r²SCAN + one-dimensional multiphonon theory with HSE06 coupling run on alpha-Al₂O₃, Mo interstitial (Moᵢ), net spin moment: 1 μB for charge +1, 0 μB for charge 0 (remark: other routes probably dominate; depends on where the coupling is taken; such values missed their lab check badly, and real capture can be far faster) finished: direct multiphonon electron capture cross-section at 300 K, charge state +1 = 5.5e-17 cm²
r²SCAN + one-dimensional multiphonon theory with HSE06 coupling run on cubic Y2O3 in Ia-3, Sn on Y's site, on the Y site with 6 O neighbours at a mean 2.28 Å, net spin 0 μB at charge -1 and 1 μB at charge -2 (remark: one charge is never the lowest (negative U); such values missed their lab check badly, and real capture can be far faster) finished: direct multiphonon electron capture cross-section at 300 K, charge state -1 = 1.5e-22 cm²
DD-r²SCAN + one-dimensional multiphonon theory with HSE06 coupling run on 4H-SiC, complex of Ge substituting for Si and Mg substituting for Si (Ge_Si–Mg_Si), on a hexagonal Si lattice site and a quasi-cubic Si lattice site, respectively, total spin moment 1 μB in the -1 charge state and 0 μB in the -2 charge state (remark: the pair isn't bound at some charges; from an extrapolated curve; other routes probably dominate; such values missed their lab check badly, and real capture can be far faster) finished: σ_p (direct multiphonon, 300 K, q = -2) = 4e-17 cm²
r²SCAN + one-dimensional multiphonon theory with HSE06 coupling run on monoclinic InGaZnO₄ in P2/m, monoclinic, complex of Sn substituting for In and W substituting for In (Sn_In–W_In), ordered cation sublattice, on the In site of 6 O neighbours (2.19 Å mean bond length) and the In site of 6 O neighbours (2.19 Å mean bond length), net spin 1 μB at +3, 2 μB at +2, in a metastable state at +3 (remark: the pair isn't bound at some charges; from an extrapolated curve; such values missed their lab check badly, and real capture can be far faster) finished: direct multiphonon electron capture cross-section at 300 K, charge state +3 = 5.6e-15 cm²
HSE06 + one-dimensional multiphonon theory run on wurtzite AlN in P63mc, Ge on Al's site next to a vacancy of N, net spin 1 μB at charge -1 and 0 μB at charge -2, in a metastable form at charge -2 (remark: one charge is never the lowest (negative U); other routes probably dominate; depends on where the coupling is taken; such values missed their lab check badly, and real capture can be far faster) finished: direct multiphonon electron capture cross-section at 300 K, charge state -1 = 6.5e-20 cm², direct multiphonon electron capture cross-section at 150 K, charge state -1 = 8e-21 cm², direct multiphonon electron capture cross-section at 450 K, charge state -1 = 1.8e-19 cm², electron capture coefficient C_n at 300 K by direct multiphonon capture, initial charge state -1 = 1.4e-12 cm³/s, activation energy of the electron capture cross-section near 300 K, charge state -1 = 0.07 eV
r²SCAN + one-dimensional multiphonon theory with HSE06 coupling run on GaN, complex of Ca substituting for Ga and Mn substituting for Ga (Ca_Ga–Mn_Ga), net spin moment: 3 μB for charge 0, 4 μB for charge -1 (remark: from an extrapolated curve; other routes probably dominate; such values missed their lab check badly, and real capture can be far faster) finished: σ_p (direct multiphonon, 300 K, q = -1) = 3.6e-16 cm²
DD-r²SCAN + one-dimensional multiphonon theory with HSE06 coupling run on alpha-quartz SiO2 in P3221, Al on Si's site next to Sn on Si's site, net spin 2 μB at charge +1 and 1 μB at charge 0, in a metastable form at charge 0 (remark: from an extrapolated curve; such values missed their lab check badly, and real capture can be far faster) finished: σ_p (direct multiphonon, 300 K, q = 0) = 1.9e-15 cm²
r²SCAN + one-dimensional multiphonon theory with HSE06 coupling run on HfZrO₄ in Pc, monoclinic, Si substituting for Hf (Si_Hf), total magnetic moment 0 μB for q = 0 and 1 μB for q = -1, metastable configuration at q = 0 (remark: from an extrapolated curve; such values missed their lab check badly, and real capture can be far faster) finished: direct multiphonon electron capture cross-section at 300 K, charge state 0 = 8.3e-20 cm²
HISS + one-dimensional multiphonon theory with HSE06 coupling run on β-Ga2O3 in C2/m, Mg on Ga's site next to a vacancy of Ga, on the Ga site with 4 O neighbours at a mean 1.84 Å and the Ga site with 6 O neighbours at a mean 2.00 Å, net spin 2 μB at charge -2 and 1 μB at charge -3, in a metastable form at charge -3 (remark: the pair isn't bound at some charges; its two charges lie on unlike sites; such values missed their lab check badly, and real capture can be far faster) finished: direct multiphonon electron capture cross-section at 300 K, charge state -2 = 7.1e-20 cm²
HISS + one-dimensional multiphonon theory with HSE06 coupling run on Si, complex of a substitutional Te impurity and the C interstitial (Te_Si–Cᵢ), net spin moment: 0 μB for charge +2, 1 μB for charge +1 (remark: the carrier changes its orbital on the way; such values missed their lab check badly, and real capture can be far faster) finished: σ_p (direct multiphonon, 300 K, q = +1) = 6e-20 cm²